First-principles data

Within HSE, B2NP (I-42d) (-3.6% biaxial strain in the (001) plane, other dimensions held) is found to have a calculated lowest direct band-gap energy E_dir of 3.737 eV.
Ag2Ca2SeTeF2 (P4mm) was studied in r²SCAN (remark: without LO-TO splitting), where its highest-frequency Γ mode without LO–TO splitting equals 294 cm^-1.
Within r²SCAN, CaPbCl4 (P4/mmm) is found to have a calculated density of 4.009 g cm⁻³, a ⟨dNN⟩ of 2.944 Å, a lattice parameter along the a axis of 4.838 Å, a unit-cell parameter c of 6.885 Å and a mean bond length between the Ca site and its 8 nearest neighbours of 2.931 Å.
Within AM05, alpha-BFO (biaxially strained by +1% in the (10-10) plane) is found to have a total magnetic moment per atom of 0.00 Bohr magnetons per atom. Experimentally, BiFeO3 (perovskite) has a saturation moment per atom of 0.01 μB (in a saturating field, 5 K, weak ferromagnetism of canted antiferromagnet, epitaxial film, SQUID magnetometry).